PET-MAD-S 1.6 (machine-learned potential) gives Na2Li2AgCl3Br2 (Imm2, No. 44) (remark: doubtful: the cell and its end members may not have kept one structure) an energy of mixing from Na4AgCl3Br2 and Li4AgCl3Br2 in the Immm structure of 12.75 meV/atom. PBE0 predicts that NaLi3AgCl3Br2 (Imm2, No. 44) (remark: doubtful: it includes the strain energy of another functional's geometry) has an energy of mixing from Na4AgCl3Br2 and Li4AgCl3Br2 in the Immm structure of 14.18 meV/atom.